| compound | symmetry | method | density of states within about 0.2 eV of the Fermi level [states/eV per atom] |
|---|---|---|---|
| Cu4ZnSn | F-43m | SCAN | 0.194 |